Relaxed structures from a DFT study of an ordered monolayer of the thiol C12H23F3S (R-SH → RS* + H*, R = 12,12,12-trifluorododecyl, H* on a surface anion) on bare monoclinic HfO2(001)

They can include metastable forms, forms that only their symmetry keeps from distorting, and reference structures, such as a clean host or a free molecule. Many lattices were held, and may come from another functional. Learned potentials proposed many of the starting structures, and made any amorphous part.

A slab (24 C, 6 F, 46 H, 24 Hf, 48 O and 2 S atoms), relaxed in rev-vdW-DF2 with the first 18 atoms held:
150
Lattice="-10.179 5.1842 0 -5.0895 -5.1842 0 0 0 48" pbc="T T F"
O -11.226 -1.498 1
O -6.136 -1.498 1
O -11.226 3.686 1
O -13.978 1.035 1.263
O -8.889 1.035 1.263
O -3.799 1.035 1.263
Hf -12.462 -0.235 1.895
Hf -7.373 -0.235 1.895
Hf -2.283 -0.235 1.895
Hf -4.983 -2.785 2.099
Hf -10.072 2.399 2.099
Hf -4.983 2.399 2.099
O -8.629 -1.515 2.667
O -3.539 -1.515 2.667
O -8.629 3.67 2.667
O -6.546 -3.885 2.998
O -11.635 1.299 2.998
O -6.546 1.299 2.998
O -11.339 -1.22 3.585
O -6.248 -1.222 3.589
O -11.329 3.974 3.561
O -4.217 -3.588 3.996
O -9.314 1.608 4.001
O -4.217 1.589 3.996
Hf -7.704 -2.388 4.467
Hf -2.599 -2.387 4.452
Hf -7.705 2.806 4.471
Hf -5.433 -4.96 4.829
Hf -10.517 0.222 4.822
Hf -5.434 0.222 4.833
O -8.938 -1.015 5.273
O -3.857 -1.033 5.294
O -8.935 4.187 5.3
O -7.011 -3.904 5.749
O -12.088 1.28 5.724
O -7 1.288 5.726
O -1.464 -1.363 6.105
O -11.676 -1.363 6.192
O -6.588 -1.363 6.2
O -4.651 -4.169 6.703
O -9.734 0.964 6.674
O -4.653 0.976 6.688
Hf -8.142 -0.268 7.106
Hf -13.177 -0.197 7.087
Hf -3 -0.238 7.053
Hf -5.875 -2.789 7.544
Hf -5.902 2.337 7.495
Hf -10.875 2.414 7.492
O -9.388 -1.633 7.922
O -4.301 -1.523 7.991
O -9.309 3.651 7.965
O -7.441 1.249 8.319
O -12.477 1.325 8.34
O -7.439 -3.918 8.385
O -1.836 -1.271 8.637
O -7.02 -1.277 8.908
O -12.057 -1.221 8.913
O -5.059 -3.523 9.418
O -5.132 1.549 9.443
O -10.129 1.683 9.382
Hf -3.317 -2.522 9.553
Hf -8.566 -2.473 9.773
Hf -8.704 3.08 9.947
Hf -1.369 0.222 10.09
Hf -6.611 0.393 10.114
Hf -11.052 0.044 10.16
O -9.419 -0.92 10.66
O -10.044 4.29 10.73
O -3.052 -0.937 10.838
O -12.419 1.541 10.943
O -7.477 -3.517 11.021
O -7.81 1.61 10.95
H -3.761 -0.503 11.404
H -5.248 -2.782 11.747
H -12.597 1.461 11.903
S -12.344 -0.851 12.178
S -5.675 -0.452 12.312
C -5.222 -2.202 12.682
H -5.856 2.396 12.71
H -0.781 0.358 12.885
H -4.189 -2.185 13.071
H -8.161 1.673 13.156
H -7.207 -2.699 13.335
C -6.532 3.055 13.276
C -6.173 -2.834 13.691
H -11.912 3.395 13.825
C -5.893 -4.327 13.874
C -7.662 2.267 13.937
H -11.017 -1.578 14.017
H -4.882 -4.483 14.294
H -8.309 -0.371 14.341
H -2.858 0.384 14.347
H -8.421 2.975 14.32
H -6.085 -2.308 14.66
C -1.848 0.166 14.749
C -1.659 -1.348 14.841
H -6.24 0.872 14.803
H -12.815 1.188 14.884
C -7.212 1.33 15.063
H -10.81 3.611 15.189
C -8.238 0.216 15.279
H -3.696 -1.773 15.443
H -9.245 0.658 15.428
H -8.904 -2.457 15.596
C -2.666 -2.015 15.777
H -1.822 0.601 15.767
C -12.688 1.653 15.884
H -7.049 1.9 15.997
H -8.553 4.217 16.037
H -11.652 1.412 16.195
H -6.89 -1.115 16.317
C -7.919 -0.723 16.439
H -4.527 -3.94 16.564
C -8.895 -1.895 16.551
H -9.923 -1.503 16.687
H -2.566 -1.572 16.787
H -4.419 0.583 16.863
C -13.666 1.024 16.876
C -13.49 -0.486 17.022
H -9.522 2.122 17.11
H -12.445 -0.707 17.315
H -7.913 -0.161 17.391
H -7.516 -3.208 17.571
C -8.553 -2.843 17.699
C -4.407 1.145 17.818
H -10.396 4.368 17.798
H -13.537 1.502 17.863
H -5.442 1.509 17.969
C -9.358 4.085 18.046
C -9.246 2.56 18.084
H -5.036 -1.559 18.19
H -8.212 2.243 18.306
H -8.556 -2.281 18.652
H -3.008 -0.186 18.802
C -4.032 0.203 18.962
F -10.112 0.548 19.028
F -11.446 2.297 18.994
H -9.151 4.501 19.046
C -5.007 -0.964 19.121
C -10.128 1.919 19.122
H -6.028 -0.575 19.279
F -5.745 -3.799 19.437
H -3.99 0.777 19.907
H -3.633 -2.331 20.13
C -4.62 -1.868 20.294
F -9.758 2.233 20.397
C -5.599 -2.985 20.537
F -6.855 -2.527 20.845
H -4.559 -1.289 21.23
F -5.213 -3.795 21.568
